Computed values

1. Pt$_{2}$Sn$_{3}$ (P6$_{3}$/mmc), Pt-site Fe, dopant: Fe, 8.33%: PBEsol+DMFT largest lasting moment of a d shell in the paramagnet 1.119 μB, largest instantaneous moment of a d shell 1.981 μB
2. Zr$_{2}$In (P6$_{3}$/mmc), (11$\bar{2}$0) face, 10.0-Å-thick slab: LDA (VWN) calculated band gap 0.00 eV
3. K$_{6}$CuSi$_{2}$O$_{8}$ (P$\bar{1}$), O-site S (site 3 of 4), dopant: S, 12.5%: TASK net spin moment of the cell 1 μB, largest spin moment on one atom 0.529 μB
4. Ti3InN (C2/m), (010) surface, 4.1 Å film: HSE work function 3.65 eV
5. ZnTiN$_{2}$ (I$\bar{4}$2d), neutral Zn on the Ti site, 40 atoms per supercell: r²SCAN net spin moment of the cell 2 μB, largest spin moment on one atom 0.235 μB
6. Y$_{3}$NiGa$_{3}$Si$_{2}$ (P$\bar{6}$2m), (10$\bar{1}$0) face, 5.9-Å-thick slab: GGA-PBEsol work function 3.39 eV
7. HfTaRu$_{2}$ (Fm$\bar{3}$m): PBEsol+DMFT largest lasting moment of a d shell in the paramagnet 0.140 μB, largest instantaneous moment of a d shell 1.486 μB, mass enhancement of the quasiparticles 1.125
8. Nb$_{3}$Mo$_{9}$Al$_{4}$ (P$\bar{4}$m2): WC density of states within about 0.4 eV of the Fermi level 0.570 states/eV per atom
9. Zr2RhAu6 (C2/m), (100) surface, 12.0 Å film: r2SCAN+rVV10 (remark: doubtful: it includes the strain energy of another functional's geometry) surface energy 1.61 J/m²
10. MgBrAt (C2/m), 2D slab, layer count 1: GGA-PBEsol (remark: doubtful: it includes the strain energy of another functional's geometry) formation energy -1.32 eV per atom
11. Pt$_{3}$Ni (Pmmm): r²SCAN net magnetic moment 0.53 μB per atom
12. Cd2Hg3Se2Te3 (Cm): HSE calculated gap between filled and empty levels 0.084 eV
13. Sr$_{2}$IrCu$_{3}$Ga$_{4}$ (P$\bar{4}$m2), neutral interstitial Ir, 30-atom cell, chemical potentials of the pure elements: SevenNet-l3i5 (machine-learned potential) formation energy 1.05 eV
14. PtAl$_{3}$ (Cmcm), neutral Pt vacancy defect, 32-site supercell, μ_Al at the Al-rich limit: PET-OMAD-S (machine-learned potential) formation energy 1.21 eV
15. ordered InP$_{0.5}$Sb$_{0.5}$ (P2$_{1}$/m), (0 0 1) face, 10.8-Å-thick slab: GGA-PBEsol surface energy 0.31 J/m²
16. Mg$_{3}$BN$_{3}$ (P6$_{3}$/m), neutral interstitial B, 28 atoms per supercell: PBEsol+SOC net spin moment of the cell 1 μB, largest spin moment on one atom 0.246 μB, largest orbital moment on one atom, in size 0.000 μB
17. TaNb$_{6}$MoC$_{4}$ (P3m1), neutral C vacancy defect (site 2 of 4), 48-atom cell, chemical potentials of the pure elements: r2SCAN+SOC (remark: doubtful: it includes the strain energy of another functional's geometry) formation energy 3.27 eV
18. CaYIr (F$\bar{4}$3m), (1 1 0) face, 21.4-Å-thick slab: r²SCAN mean distance to the nearest neighbour 2.865 Å, distance between the film's outermost nuclei 19.78 Å, shortest distance between two atoms 2.659 Å
19. Ge6C (R3m), neutral C interstitial, 42-atom cell: r²SCAN largest shift of a host atom 0.886 Å
20. In$_{5}$GaPAs$_{5}$ (Cm): HSE calculated band gap 0.62 eV
21. In$_{2}$AlSb$_{3}$ (Pmmn), (1 0 0) face, 10.0-Å-thick slab: GGA-PBEsol work function 4.25 eV
22. RhCu$_{5}$ (C2/m), (0 1 0) face, 5.4-Å-thick slab: r²SCAN density of states within about 0.2 eV of the Fermi level 0.565 states/eV per atom
23. MoSi2-type Au2Al (I4/mmm), Pd substituting for Al, 1 in 9: GGA-PBEsol substitution energy 0.82 eV
24. TiMo2S3Se3 (Cm), sheet, 2 layers: r2SCAN+D3(BJ) (remark: doubtful) ionization potential 5.97 eV
25. Ir3Zn (P-6m2), neutral Ir vacancy (next to 9 Ir and 3 Zn), 36-atom cell: SOGGA density of states within about 0.4 eV of the Fermi level 1.008 states/eV per atom
26. MnPt$_{2}$Al (P4/mmm), (1 1 0) face, 8.0-Å-thick slab: HSE (remark: not the ground state) work function 4.59 eV
27. MAX-phase Ta$_{2}$GaC, Ga-site In, 1 out of 8: r²SCAN lattice constant a 3.109 Å, lattice constant c 13.70 Å, mean distance from the doped site to its 12 nearest neighbours 2.996 Å, change in volume per atom 1.224 %
28. PtSe2 (R-3m), sheet, 1 layer: HSE06+D3 cleavage energy 0.29 J/m²
29. SnGe$_{5}$ (Pmm2), neutral Ge vacancy defect (site 7 of 7), 24-site supercell, μ_Sn at the Sn-rich limit: PET-OMat-S (machine-learned potential) formation energy 2.03 eV
30. FeGa$_{3}$ (P4$_{2}$/mnm), Ga-site Pb (2-fold site), dopant: Pb, 8.33%: DFT-LDA (remark: doubtful: the moment doesn't fit the electron count, so bands are partly filled on this k-mesh) net spin moment of the cell 0.830 μB, largest spin moment on one atom 0.278 μB
31. Zr$_{6}$Ru$_{5}$Pd (C2/m), Zr-site Hf (14-fold site), 1 out of 12: r2SCAN-L density of states within about 0.4 eV of the Fermi level 0.576 states/eV per atom
32. Co$_{2}$NiAg (I4/mmm), (1 0 0) face, 7.1-Å-thick slab: r²SCAN calculated band gap 0.00 eV